{"compound": "BaCa2Zn4 intermetallic", "space_group": "Immm, orthorhombic", "method": "r2SCAN meta-GGA", "reflectivity at 450 nm [%]": 62, "reflectivity at 550 nm [%]": 69, "reflectivity at 633 nm [%]": 72, "reflectivity at 650 nm [%]": 72}
{"compound": "TbIr2Si2", "space_group": "P4/nmm", "method": "r2SCAN meta-GGA", "K_0 [GPa]": 195}
{"compound": "LaHfPd6", "space_group": "P4/mmm", "method": "r2SCAN meta-GGA", "N(E_F) with SOC [per eV per atom]": 0.19}
{"compound": "Cs2Au3Tl intermetallic", "space_group": "Pmma, orthorhombic", "method": "r2SCAN meta-GGA", "plasma frequency [eV]": 1.19, "Fermi-surface rms average of v_F [×10⁵ m/s]": 5.62, "bulk resistivity × electron mean free path [×10⁻¹⁶ Ω m²]": 211, "lowest plasma frequency ω_p [eV]": 0.77, "largest principal plasma frequency [eV]": 1.63, "product of bulk resistivity and mean free path (ρ_0λ) along the optimal axis [×10⁻¹⁶ Ω m²]": 124}
{"compound": "hafnium palladium silicide HfPdSi", "space_group": "Pnma, orthorhombic", "method": "r2SCAN meta-GGA", "enthalpy of formation [eV per atom]": -0.98}
{"compound": "Hf4C2SbTe", "space_group": "P-6m2, hexagonal", "method": "r2SCAN meta-GGA", "V_zz at the Te nucleus [×10²¹ V/m²]": 15.2, "Te quadrupolar asymmetry parameter η_Q": 0.00}
{"compound": "lanthanum nickel rhodium antimonide LaNiRhSb2", "space_group": "P4/nmm, tetragonal", "method": "r2SCAN meta-GGA", "enthalpy of formation [eV per atom]": -0.84}
{"compound": "barium manganese rhodium oxide BaMnRhO6", "space_group": "P312, trigonal", "method": "r2SCAN meta-GGA", "volume per atom [Å3/atom]": 14.2}
{"compound": "barium tin phosphide Ba5Sn2P6", "space_group": "Pbam, orthorhombic", "method": "r2SCAN+rVV10", "avg. Bader vol. (Ba) [Å^3]": 27.7, "avg. Bader vol. (Sn) [Å^3]": 23.0, "avg. Bader vol. (P) [Å^3]": 35.1}
{"compound": "ZrTa2 intermetallic", "space_group": "P6_3/mmc, hexagonal", "method": "r2SCAN meta-GGA", "bare Drude plasma energy [eV]": 3.29, "unscreened plasma energy (minimum over polarisation directions) [eV]": 3.07, "lowest volume plasmon energy E_p [eV]": 19.35, "solar energy absorption of an opaque layer [%]": 36, "VLT (10 nm film) [%]": 15, "spectral width of the indefinite-permittivity range [eV]": 0.00}
{"compound": "Fe5Li5Si7O24", "space_group": "P1, triclinic", "method": "r2SCAN+U", "elastic stiffness constant C11 [GPa]": 113, "elastic stiffness constant C12 [GPa]": 22.3, "elastic stiffness constant C13 [GPa]": 41.4, "elastic stiffness constant C22 [GPa]": 98.6, "elastic stiffness constant C23 [GPa]": 28.4, "elastic stiffness constant C33 [GPa]": 97.9}
{"compound": "zinc titanium oxide ZnTiO3", "space_group": "P-1, triclinic", "method": "r2SCAN meta-GGA", "enthalpy of formation [eV per atom]": -2.53, "observed": "ZnTiO3 (R-3): formation enthalpy -309.1 kcal/mol (298 K)"}
{"compound": "LiSiF5", "space_group": "C2/c, monoclinic", "method": "r2SCAN meta-GGA", "number of 3p electrons per silicon atom in filled states": 0.6, "occupied Si 3p band center relative to the valence band maximum [eV]": -4.63, "number of 2p electrons per fluorine atom in filled states": 5.7, "occupied F 2p band center relative to the valence band maximum [eV]": -2.22}
{"compound": "NbPd4Au3", "space_group": "I4/mmm", "method": "r2SCAN meta-GGA", "interband contribution to ε_2 at 3 eV": 18, "interband contribution to ε_2 at 5 eV": 4.8}
{"compound": "calcium manganese plutonium oxide Ca2MnPuO6", "space_group": "R-3, rhombohedral", "method": "r2SCAN+U", "magnitude of m_s(Mn) with SOC [μ_B]": 2.92, "magnitude of m_s(Pu) with SOC [μ_B]": 3.20, "net spin moment with SOC [μB per formula unit]": 6.83}
{"compound": "cesium potassium silver chloride CsK2AgCl4", "space_group": "Cmcm, orthorhombic", "method": "r2SCAN+rVV10", "energy separation ΔE to the next valence band [eV]": 0.00}
{"compound": "ScZr2Al", "space_group": "P4/mmm", "method": "r2SCAN meta-GGA", "interband contribution to ε_2 at 3 eV": 11, "interband contribution to ε_2 at 5 eV": 5.7}
{"compound": "Sc4Pd2PtAg intermetallic", "space_group": "R-3m, rhombohedral", "method": "r2SCAN meta-GGA", "elastic stiffness constant C11 [GPa]": 174, "elastic stiffness constant C12 [GPa]": 91.4, "elastic stiffness constant C13 [GPa]": 89.3, "elastic stiffness constant C33 [GPa]": 176, "elastic stiffness constant C44 [GPa]": 36.7, "elastic stiffness constant C14 [GPa]": -2.5}
{"compound": "Zr6FeAu2", "space_group": "P-62m", "method": "r2SCAN meta-GGA", "shear modulus G [GPa]": 29.9, "Young's modulus (Y) [GPa]": 82.5, "Poisson's ratio": 0.38, "mass per unit volume [g/cc]": 9.09, "K [GPa]": 112, "universal elastic anisotropy index": 0.04}
{"compound": "Tl8Po3", "space_group": "C2/m, monoclinic", "method": "r2SCAN+rVV10", "enthalpy of formation [eV per atom]": -0.17}
{"compound": "nickel manganese tin oxide Ni2MnSnO6", "space_group": "R3, rhombohedral", "method": "HSE06 hybrid DFT", "max. abs. magnetic moment per Mn atom (within atomic spheres) [μ_B]": 2.69, "max. abs. magnetic moment per Ni atom (within atomic spheres) [μ_B]": 1.69}
{"compound": "BaPd4In6 intermetallic", "space_group": "P-6m2, hexagonal", "method": "r2SCAN meta-GGA", "number of 5p electrons per barium atom in filled states": 5.9, "centre of gravity of the occupied Ba 5p states with respect to the Fermi energy [eV]": -13.57, "number of 4d electrons per palladium atom in filled states": 9.4, "centre of gravity of the occupied Pd 4d states with respect to the Fermi energy [eV]": -3.06, "number of 5s electrons per indium atom in filled states": 1.2, "centre of gravity of the occupied In 5s states with respect to the Fermi energy [eV]": -5.48}
{"compound": "thallium mercury niobium bromide TlHgNbBr6", "space_group": "P-31c, trigonal", "method": "r2SCAN+rVV10", "computed minimum direct energy gap [eV]": 0.40, "computed band gap including spin-orbit coupling [eV]": 0.33}
{"compound": "HfNiBi", "space_group": "Pmma", "method": "r2SCAN+rVV10", "volume per atom [Å3/atom]": 21.8}